{"formula": "Mo4Cr3WMn4In4", "sg": "P-43m", "xc": "AM05", "net magnetization [Bohr magnetons per atom]": 0.50}
{"formula": "tetragonal CaO₆RuSr₂", "sg": "I4/m", "case": "-2.4% biaxial strain in (001), no Poisson relaxation", "xc": "HSE12s", "net magnetization [Bohr magnetons per atom]": 0.20}
{"formula": "RuCu4Al5", "sg": "C2/m", "xc": "MACE-MPA-0 (machine-learned potential)", "remark": "without LO-TO splitting", "top zone-centre optical mode [cm-1]": 360}
{"formula": "orthorhombic AlAs₂In₃N₂", "sg": "Pmm2", "xc": "PBEsol", "near-Fermi-level density of states (DOS, window half-width ≈ 0.2 eV) [states/eV per atom]": 0.213}